CuAl2 (space group I4/mcm), unsupported 1.1-nm-thick nanosheet with (100) faces, made, 11 atomic layers, both faces Al-terminated and cut 1.09 Å above the next Al layer, with 3.5 H atoms/nm² adsorbed in an ordered layer on the top face, 300 K, current along [001]
functional: PBEsol on rescaled r2SCAN geometries
remark: not checked against measurements; partly reconstructed from the ideal cut
ballistic Landauer conductance per unit width at μ − EF = -0.2 eV: 11.6 G₀/nm
ballistic Landauer conductance per unit width at μ − EF = -0.1 eV: 12.3 G₀/nm
ballistic Landauer conductance per unit width at μ − EF = +0.1 eV: 10.7 G₀/nm
ballistic Landauer conductance per unit width at μ − EF = +0.2 eV: 10.2 G₀/nm

TaN (space group Fm-3m), unsupported 3.08-nm-thick nanosheet with (100) faces, made, 14 atomic layers, 300 K, current along [001]
functional: PBEsol on rescaled r2SCAN geometries
remark: not checked against measurements; partly reconstructed from the ideal cut
ballistic Landauer conductance per unit width at μ − EF = -0.2 eV: 49.5 G₀/nm
ballistic Landauer conductance per unit width at μ − EF = -0.1 eV: 50.9 G₀/nm
ballistic Landauer conductance per unit width at μ − EF = +0.1 eV: 51.9 G₀/nm
ballistic Landauer conductance per unit width at μ − EF = +0.2 eV: 51.8 G₀/nm